compound  symmetry  system  functional  result
CrIr2Rh  P4/mmm, no. 123  neutral vacant rhodium site (VRh), 32 atoms per supercell, pure elements as reference  GGA-PBEsol  formation energy 3.07 eV
MgZn7O8  C2/m  neutral O vacancy (site 1 of 4), 48-atom cell  HISS  calculated widest gap near the Fermi level 2.482 eV; calculated gap between filled and empty levels 2.482 eV